Simulation summary

| formula | case | functional | remark | result |
|---|---|---|---|---|
| clean Ru(0001) surface | reaction C2H5O* + H2O → EtOH + OH* at a full inhibitor layer of ethanol (bound by EtOH → C2H5O* + ½ H2; 5.7 per nm²), cell footprint 1.57 nm² | rev-vdW-DF2//r2SCAN+rVV10 | r2SCAN+rVV10 missed its lab check on layers' densities and losses; a barrierless path may exist | E$_{TS}$ relative to the separated reactants -0.27 eV |
| a-HfO$_{2}$ (6.7 OH/nm²) | reaction O-[C8H11O2Si]* + Hf(NMe2)4 → O-Hf(NMe2)3* + [C8H11O2Si]NMe2* (Hf(NMe2)4 = tetrakis(dimethylamido)hafnium) at a full inhibitor layer of trimethoxy(phenyl)silane (bound by SiPh(OMe)3 + H* → SiC8H11O2* + CH4O; 2.5 per nm²), less one molecule per cell,, cell footprint 1.19 nm² | ωB97M-V//r2SCAN+rVV10 | not checked against measurements; an unconfirmed saddle; one patch of a glass that a learned potential made; the reference layer relaxed to a lower form | E$_{TS}$ relative to the separated reactants 0.06 eV; activation energy from the adsorbed state 1.17 eV |